{"compound": "TaMoTe4", "system": "freestanding sheet", "method": "DFT-PBEsol", "near-Fermi-level density of states (DOS, window half-width ≈ 0.2 eV) [states/eV per atom]": 0.717}
{"compound": "Hf4ZrC4O", "space_group": "R3m", "system": "uniaxial [1-100] strain of +1.6%", "method": "DFT-r2SCAN", "near-Fermi-level density of states (DOS, window half-width ≈ 0.2 eV) [states/eV per atom]": 0.279}
{"compound": "Ca2AgPb", "space_group": "Amm2", "system": "on the lattice of Ca2AgSn", "method": "DFT-PBEsol", "near-Fermi-level density of states (DOS, window half-width ≈ 0.2 eV) [states/eV per atom]": 0.478, "mean Fermi speed [10⁵ m/s]": 4.329}
{"compound": "SiC", "space_group": "P3m1", "method": "DFT-PBE", "near-Fermi-level density of states (DOS, window half-width ≈ 0.2 eV) [states/eV per atom]": 0.177}
{"compound": "Sn3SiC2", "space_group": "P3m1", "system": "-1.2% biaxial strain in the (0001) plane", "method": "DFT-r2SCAN", "near-Fermi-level density of states (DOS, window half-width ≈ 0.2 eV) [states/eV per atom]": 0.248}
{"compound": "rock salt VC", "space_group": "Fm-3m", "system": "at 3 GPa", "method": "DFT (LDA)", "near-Fermi-level density of states (DOS, window half-width ≈ 0.2 eV) [states/eV per atom]": 0.533, "mean Fermi speed [10⁵ m/s]": 4.855}
{"compound": "ZrWTe8", "space_group": "P422", "system": "+2.4% uniaxial strain along [110], other dimensions held", "method": "DFT (LDA)", "near-Fermi-level density of states (DOS, window half-width ≈ 0.2 eV) [states/eV per atom]": 0.290}
{"compound": "L12 ScAl3", "system": "biaxial ε∥ = -1.5%, (001) plane", "method": "DFT (LDA)", "near-Fermi-level density of states (DOS, window half-width ≈ 0.2 eV) [states/eV per atom]": 0.324, "mean Fermi speed [10⁵ m/s]": 7.193}
{"compound": "MoN", "space_group": "P63/mmc", "system": "uniaxial [11-20] strain of +1.6%", "method": "DFT-PBE", "near-Fermi-level density of states (DOS, window half-width ≈ 0.2 eV) [states/eV per atom]": 0.389}
{"compound": "BiRuO3", "space_group": "R3c", "system": "uniaxial [0001] strain of +2.4%", "method": "DFT-PBEsol", "near-Fermi-level density of states (DOS, window half-width ≈ 0.2 eV) [states/eV per atom]": 0.658, "strain energy Es [meV/atom]": 2.628, "uniaxial normal stress (compression negative) [GPa]": 2.980}
{"compound": "Ta2NbC3", "space_group": "P-6", "system": "at the lattice parameters of Ta2NbN3", "method": "DFT-PBE", "near-Fermi-level density of states (DOS, window half-width ≈ 0.2 eV) [states/eV per atom]": 0.708}
{"compound": "Ni2PtPd", "space_group": "C2/m", "system": "-3% biaxial strain parallel to (001), zero out-of-plane strain", "method": "DFT-PBEsol", "near-Fermi-level density of states (DOS, window half-width ≈ 0.2 eV) [states/eV per atom]": 1.427, "mean Fermi speed [10⁵ m/s]": 2.730, "near-EF spin polarization [%]": -61.50, "maximum spin magnetic moment on a single atom [Bohr magnetons]": 0.739, "strain energy Es [meV/atom]": 41.90, "mean in-plane normal stress in the tension-positive convention [GPa]": -18.72}
{"compound": "Sn3ZnO4", "space_group": "Cmmm", "method": "DFT (LDA)", "near-Fermi-level density of states (DOS, window half-width ≈ 0.2 eV) [states/eV per atom]": 0.257}
{"compound": "Cu", "method": "DFT-PBEsol", "near-Fermi-level density of states (DOS, window half-width ≈ 0.2 eV) [states/eV per atom]": 0.296, "mean Fermi speed [10⁵ m/s]": 10.98, "G_Hill [GPa]": 59.10, "Hill Young's modulus EH [GPa]": 158.3, "polycrystalline Poisson's ratio ν (Hill average)": 0.340, "speed of sound (longitudinal, polycrystalline) [km s⁻¹]": 5.117, "experimental value": "shear modulus 44 GPa (fcc), Young's modulus 117 GPa (hard temper), Poisson's ratio 0.343 (rolled), longitudinal speed of sound 4760 m/s (fcc)"}
{"compound": "Mn2Fe2PdNi3", "space_group": "Pmmm", "method": "AM05", "near-Fermi-level density of states (DOS, window half-width ≈ 0.2 eV) [states/eV per atom]": 1.097, "near-EF spin polarization [%]": -46.40, "maximum spin magnetic moment on a single atom [Bohr magnetons]": 3.226}
{"compound": "MnFePd3Pt3", "space_group": "Amm2", "method": "DFT-PBEsol", "near-Fermi-level density of states (DOS, window half-width ≈ 0.2 eV) [states/eV per atom]": 0.749, "near-EF spin polarization [%]": -0.45, "maximum spin magnetic moment on a single atom [Bohr magnetons]": 3.757}